{"compound": "added Au atom in a-Ru37Ta37N26", "system": "relaxed from the largest voids, site-averaged", "method": "PBEsol on r²SCAN geometries", "remark": "the same calculation in r2SCAN missed its lab check; a learned potential made the glass; single hops understate the barrier to diffusion", "lowest barrier for a single hop [eV]": 1.52, "insertion energy at the transition state of the easiest hop, with respect to bulk Au [eV]": 2.76}
{"compound": "an extra W atom in amorphous Ru70Ta30", "system": "relaxed from the largest voids, mean over sites", "method": "DFT (r2SCAN)", "remark": "this method missed its lab check; a learned potential made the glass; some hops end in hardly any well; single hops understate the barrier to diffusion", "lowest barrier for a single hop [eV]": 2.00}
{"compound": "added Ru atom in a-TaC", "system": "relaxed from the largest voids, site-averaged", "method": "RPBE on r²SCAN geometries", "remark": "the same calculation in r2SCAN missed its lab check; a learned potential made the glass; the glass settled further at some sites; other atoms move most in some hops; single hops understate the barrier to diffusion", "lowest barrier for a single hop [eV]": 1.27, "insertion energy at the transition state of the easiest hop, with respect to bulk Ru [eV]": 1.09}
{"compound": "added Mo atom in a-W2C", "system": "relaxed from the largest voids, site-averaged", "method": "DFT (r2SCAN)", "remark": "this method missed its lab check; a learned potential made the glass; single hops understate the barrier to diffusion", "lowest barrier for a single hop [eV]": 2.55, "insertion energy at the transition state of the easiest hop, with respect to bulk Mo [eV]": 3.34}
{"compound": "added Ta atom in a-Cu50Ta50", "system": "relaxed from the largest voids, site-averaged", "method": "RPBE on r²SCAN geometries", "remark": "the same calculation in r2SCAN missed its lab check; a learned potential made the glass; other atoms move most in some hops; single hops understate the barrier to diffusion", "lowest barrier for a single hop [eV]": 1.19}
{"compound": "added P atom in a-W2N", "system": "relaxed from the largest voids, site-averaged", "method": "PBEsol on r²SCAN geometries", "remark": "the same calculation in r2SCAN missed its lab check; a learned potential made the glass; some hops end in hardly any well; the glass settled further at some sites; single hops understate the barrier to diffusion", "lowest barrier for a single hop [eV]": 1.87, "insertion energy at the transition state of the easiest hop, with respect to bulk P [eV]": 0.83}
{"compound": "added Al atom in a-Zr61Ni39", "system": "relaxed from the largest voids, site-averaged", "method": "PBEsol on r²SCAN geometries", "remark": "the same calculation in r2SCAN missed its lab check; a learned potential made the glass; other atoms move most in some hops; single hops understate the barrier to diffusion", "lowest barrier for a single hop [eV]": 0.87}
{"compound": "added Sn atom in a-TaN", "system": "relaxed from the largest voids, site-averaged", "method": "RPBE on r²SCAN geometries", "remark": "the same calculation in r2SCAN missed its lab check; a learned potential made the glass; the glass settled further at some sites; single hops understate the barrier to diffusion", "lowest barrier for a single hop [eV]": 2.30, "insertion energy at the transition state of the easiest hop, with respect to bulk Sn [eV]": 4.31}
{"compound": "added Ti atom in a-WSi2", "system": "relaxed from the largest voids, site-averaged", "method": "DFT (r2SCAN)", "remark": "this method missed its lab check; a learned potential made the glass; single hops understate the barrier to diffusion", "lowest barrier for a single hop [eV]": 1.30, "insertion energy at the transition state of the easiest hop, with respect to bulk Ti [eV]": 0.08}
{"compound": "added Al atom in a-W4N", "system": "relaxed from the largest voids, site-averaged", "method": "RPBE on r²SCAN geometries", "remark": "the same calculation in r2SCAN missed its lab check; a learned potential made the glass; other atoms move most in some hops; single hops understate the barrier to diffusion", "lowest barrier for a single hop [eV]": 1.18, "insertion energy at the transition state of the easiest hop, with respect to bulk Al [eV]": 1.83}
{"compound": "amorphous W2N with one added V atom", "system": "relaxed from the largest voids, site-averaged", "method": "RPBE on r²SCAN geometries", "remark": "the same calculation in r2SCAN missed its lab check; a learned potential made the glass; the glass settled further at some sites; single hops understate the barrier to diffusion", "lowest barrier for a single hop [eV]": 1.08, "insertion energy at the transition state of the easiest hop, with respect to bulk V [eV]": 0.41}
{"compound": "an extra Zr atom in amorphous Ti37Al27C36", "system": "relaxed from the largest voids, mean over sites", "method": "PBEsol on r²SCAN geometries", "remark": "the same calculation in r2SCAN missed its lab check; a learned potential made the glass; the glass settled further at some sites; single hops understate the barrier to diffusion", "lowest barrier for a single hop [eV]": 1.43, "insertion energy at the transition state of the easiest hop, with respect to bulk Zr [eV]": 0.50}
{"compound": "added Ge atom in a-Ta2N", "system": "relaxed from the largest voids, site-averaged", "method": "DFT (r2SCAN)", "remark": "this method missed its lab check; a learned potential made the glass; the glass settled further at some sites; other atoms move most in some hops; single hops understate the barrier to diffusion", "lowest barrier for a single hop [eV]": 2.37, "insertion energy at the transition state of the easiest hop, with respect to bulk Ge [eV]": 2.02}
{"compound": "added Sn atom in a-TiSi", "system": "relaxed from the largest voids, site-averaged", "method": "RPBE on r²SCAN geometries", "remark": "the same calculation in r2SCAN missed its lab check; a learned potential made the glass; other atoms move most in some hops; single hops understate the barrier to diffusion", "lowest barrier for a single hop [eV]": 1.57, "insertion energy at the transition state of the easiest hop, with respect to bulk Sn [eV]": 2.88}
{"compound": "added Cu atom in a-Zr41Si11N48", "system": "relaxed from the largest voids, site-averaged", "method": "PBEsol on r²SCAN geometries", "remark": "the same calculation in r2SCAN missed its lab check; a learned potential made the glass; other atoms move most in some hops; single hops understate the barrier to diffusion", "lowest barrier for a single hop [eV]": 0.59, "insertion energy at the transition state of the easiest hop, with respect to bulk Cu [eV]": 1.03}
{"compound": "added Mo atom in a-WN", "system": "relaxed from the largest voids, site-averaged", "method": "RPBE on r²SCAN geometries", "remark": "the same calculation in r2SCAN missed its lab check; a learned potential made the glass; a lower path may be missing; other atoms move most in some hops; single hops understate the barrier to diffusion", "lowest barrier for a single hop [eV]": 1.40, "insertion energy at the transition state of the easiest hop, with respect to bulk Mo [eV]": 1.59}
{"compound": "added Al atom in a-TiSi", "system": "relaxed from the largest voids, site-averaged", "method": "DFT (r2SCAN)", "remark": "this method missed its lab check; a learned potential made the glass; other atoms move most in some hops; some hops don't start from their lowest state; single hops understate the barrier to diffusion", "lowest barrier for a single hop [eV]": 1.05, "insertion energy at the transition state of the easiest hop, with respect to bulk Al [eV]": 1.62}
{"compound": "added Ru atom in a-W4N", "system": "relaxed from the largest voids, site-averaged", "method": "RPBE on r²SCAN geometries", "remark": "the same calculation in r2SCAN missed its lab check; a learned potential made the glass; other atoms move most in some hops; single hops understate the barrier to diffusion", "lowest barrier for a single hop [eV]": 1.33, "insertion energy at the transition state of the easiest hop, with respect to bulk Ru [eV]": 2.35}
{"compound": "added Ag atom in a-TiN", "system": "relaxed from the largest voids, site-averaged", "method": "DFT (r2SCAN)", "remark": "this method missed its lab check; a learned potential made the glass; the glass settled further at some sites; other atoms move most in some hops; single hops understate the barrier to diffusion", "lowest barrier for a single hop [eV]": 1.83, "insertion energy at the transition state of the easiest hop, with respect to bulk Ag [eV]": 3.80}
{"compound": "an extra Al atom in amorphous W50Si20N30", "system": "relaxed from the largest voids, mean over sites", "method": "RPBE on r²SCAN geometries", "remark": "the same calculation in r2SCAN missed its lab check; a learned potential made the glass; the glass settled further at some sites; single hops understate the barrier to diffusion", "lowest barrier for a single hop [eV]": 1.18, "insertion energy at the transition state of the easiest hop, with respect to bulk Al [eV]": 1.14}
{"compound": "added Rh atom in a-Hf41Si11N48", "system": "relaxed from the largest voids, site-averaged", "method": "RPBE on r²SCAN geometries", "remark": "the same calculation in r2SCAN missed its lab check; a learned potential made the glass; single hops understate the barrier to diffusion", "lowest barrier for a single hop [eV]": 1.30, "insertion energy at the transition state of the easiest hop, with respect to bulk Rh [eV]": 0.80}
{"compound": "added Ta atom in a-Ta4N", "system": "relaxed from the largest voids, site-averaged", "method": "RPBE on r²SCAN geometries", "remark": "the same calculation in r2SCAN missed its lab check; a learned potential made the glass; other atoms move most in some hops; single hops understate the barrier to diffusion", "lowest barrier for a single hop [eV]": 2.21, "insertion energy at the transition state of the easiest hop, with respect to bulk Ta [eV]": 2.44}
{"compound": "added Si atom in a-TiSi", "system": "relaxed from the largest voids, site-averaged", "method": "PBEsol on r²SCAN geometries", "remark": "the same calculation in r2SCAN missed its lab check; a learned potential made the glass; single hops understate the barrier to diffusion", "lowest barrier for a single hop [eV]": 0.94, "insertion energy at the transition state of the easiest hop, with respect to bulk Si [eV]": 1.13}
{"compound": "added Si atom in a-Ta50C25N25", "system": "relaxed from the largest voids, site-averaged", "method": "RPBE on r²SCAN geometries", "remark": "the same calculation in r2SCAN missed its lab check; a learned potential made the glass; other atoms move most in some hops; some hops don't start from their lowest state; the glass settled further at some sites; single hops understate the barrier to diffusion", "lowest barrier for a single hop [eV]": 1.63, "insertion energy at the transition state of the easiest hop, with respect to bulk Si [eV]": 2.25}